First-principles data

With PBEsol on r²SCAN+rVV10 geometries, we obtain for an isolated slab with 8 metal-atom layers built from bulk P42/nmc HfO$_{2}$ in the (110) orientation (2 adsorbed H$_{2}$O per face per 26 Å² surface unit cell, indices based on a 3.6 × 3.6 × 5.2 Å unit cell) (remark: not checked against measurements; it may have no barrier to the lower form; sensitive to the arrangement of H; only metastable) an absolute value of the vacuum-level discontinuity across the film of 0.00 eV.